- amorphous InGaZnO4 of low density (5.24 g/cm³), Ga atom (with a share of the trapped electrons; neighbours O at 1.89, 1.97 and 2.03 Å; nearest metal Zn at 2.46 Å; 2.71 Å from the defect) at interstitial H (charge -1; as a hydroxyl; nearest metals In at 2.6 Å, In at 2.6 Å, Ga at 2.7 Å, Ga at 2.8 Å and In at 2.8 Å): LAK on r²SCAN geometries (remark: such values missed their lab check; a learned potential made the glass; metals trap two of the electrons, and in HSE06 such forms are almost never as stable as charge +1) ⁷¹Ga quadrupolar coupling constant C_Q -32.3 MHz, asymmetry parameter η of the electric field gradient tensor 0.43